Calculated properties

r2SCAN+rVV10 run on In at the coincidence interface of Cu(111) with two sheets of graphene, one solute atom per 0.66 nm², matched at 12:13 surface cells, rotated by 16.1°, graphene strained by -1.5% and -1.5% (remark: not checked against measurements; an idealized interface, with no sites tried inside the graphene) finished: free-surface segregation energy from a substitutional site in bulk Cu (negative if bound) (solute on the graphene fracture surface) = 1.59 eV
r2SCAN+rVV10 run on Ag at the coincidence interface of Cu(111) with two sheets of 2H-MoS2, area per solute 1.04 nm², supercell with 19:12 surface cells, rotation angle 6.6°, in-plane strains in MoS2 of -0.2% and -0.2% (remark: not checked against measurements; an idealized interface, with no sites tried inside the MoS2; includes a transfer of charge that parted faces wouldn't have) finished: free-surface segregation energy from a substitutional site in bulk Cu (negative if bound) (solute on the MoS2 fracture surface) = 1.72 eV